ScCoZn (No. 74) was studied in PET-OMat-S (machine-learned potential) (remark: without LO-TO splitting), where its highest phonon wavenumber at q = 0 (without LO–TO splitting) equals 309 cm^-1.
Within BEEF-vdW, PbCdSn2Te4 (No. 10) (remark: without LO-TO splitting) is found to have a highest phonon wavenumber at q = 0 (without LO–TO splitting) of 108 cm^-1.
Within GAM, Ra2YMoO6 (No. 225) (remark: without LO-TO splitting) is found to have a highest phonon wavenumber at q = 0 (without LO–TO splitting) of 687 cm^-1.
Within PBEsol, Mg2ZnCdTe4 (No. 6) (-2.4% biaxial strain in the (001) plane) (remark: without LO-TO splitting) is found to have a highest phonon wavenumber at q = 0 (without LO–TO splitting) of 273 cm^-1.
CaCrMnP2 (I-4m2) (-3% biaxial strain in the (100) plane) was studied in PET-OMat-S (machine-learned potential) (remark: without LO-TO splitting), where its highest phonon wavenumber at q = 0 (without LO–TO splitting) equals 417 cm^-1.
H6O2ICl (No. 160) (-3% biaxial strain in the (0001) plane) was studied in HSE06+D3 (remark: without LO-TO splitting), where its highest phonon wavenumber at q = 0 (without LO–TO splitting) equals 3104 cm^-1.
Y2O2BrI (P4mm) (+4.5% shear strain between [110] and [001]) was studied in rVV10 (remark: without LO-TO splitting), where its highest phonon wavenumber at q = 0 (without LO–TO splitting) equals 514 cm^-1.
L12 TiRh3 was studied in GAM (remark: without LO-TO splitting), where its highest phonon wavenumber at q = 0 (without LO–TO splitting) equals 235 cm^-1.
Within PET-MAD-S 1.6 (machine-learned potential), NiCuIn4 (No. 123) (at 6 GPa) (remark: without LO-TO splitting) is found to have a highest phonon wavenumber at q = 0 (without LO–TO splitting) of 215 cm^-1.
Ca4ZnCdAs4 (No. 8) was studied in PBEsol (remark: without LO-TO splitting), where its highest phonon wavenumber at q = 0 (without LO–TO splitting) equals 251 cm^-1.
LaZrZn6 (No. 187) was studied in PBEsol (remark: without LO-TO splitting), where its highest phonon wavenumber at q = 0 (without LO–TO splitting) equals 206 cm^-1.
CrIrTe (No. 63) (+2.4% shear strain between [010] and [001]) was studied in rVV10 (remark: without LO-TO splitting), where its highest phonon wavenumber at q = 0 (without LO–TO splitting) equals 323 cm^-1.
Within LDA, NiAs-type scandium monotelluride (+2% biaxial strain in the (11-20) plane, other dimensions held) (remark: without LO-TO splitting) is found to have a highest phonon wavenumber at q = 0 (without LO–TO splitting) of 219 cm^-1.
Within PBEsol, SrOs2O6 (P-31m) (+1% biaxial strain in the (0001) plane) (remark: without LO-TO splitting) is found to have a highest phonon wavenumber at q = 0 (without LO–TO splitting) of 659 cm^-1.
Within r²SCAN+D4, cristobalite-type PNO (No. 24) (+1.6% uniaxial strain along [100]) (remark: without LO-TO splitting) is found to have a highest phonon wavenumber at q = 0 (without LO–TO splitting) of 1284 cm^-1.
Within r2SCAN, K2NaYI6 (No. 146) (remark: without LO-TO splitting) is found to have a highest phonon wavenumber at q = 0 (without LO–TO splitting) of 159 cm^-1.
zinc gallium telluride (No. 111) was studied in r2SCAN (remark: without LO-TO splitting), where its highest phonon wavenumber at q = 0 (without LO–TO splitting) equals 228 cm^-1.
Within HSE06, Mg2CdAu3Zn2 (No. 71) (remark: without LO-TO splitting) is found to have a highest phonon wavenumber at q = 0 (without LO–TO splitting) of 239 cm^-1.
Zr3STe3Se2 (No. 1) was studied in r²SCAN+D3(BJ) (remark: without LO-TO splitting), where its highest phonon wavenumber at q = 0 (without LO–TO splitting) equals 288 cm^-1.
Within r2SCAN, SrCa3Ge4 (No. 8) (+2% uniaxial strain along [100], other dimensions held) (remark: without LO-TO splitting) is found to have a highest phonon wavenumber at q = 0 (without LO–TO splitting) of 211 cm^-1.
Mn5Al3 (No. 229) was studied in r2SCAN (remark: without LO-TO splitting), where its highest phonon wavenumber at q = 0 (without LO–TO splitting) equals 341 cm^-1.
CuPb2As3 (No. 9) (+1.5% biaxial strain in the (010) plane) was studied in PET-MAD-S 1.6 (machine-learned potential) (remark: without LO-TO splitting), where its highest phonon wavenumber at q = 0 (without LO–TO splitting) equals 232 cm^-1.
K2TlInCl8 (No. 82) was studied in PBEsol (remark: without LO-TO splitting), where its highest phonon wavenumber at q = 0 (without LO–TO splitting) equals 309 cm^-1.
B2PAs (No. 122) (-1.5% uniaxial strain along [110]) was studied in r2SCAN (remark: without LO-TO splitting), where its highest phonon wavenumber at q = 0 (without LO–TO splitting) equals 801 cm^-1.